Simulation summary

HSE06 gives Ba2NbRuO6 (space group Fm-3m, no. 225) a net spin moment of 0.10 μ_B/atom.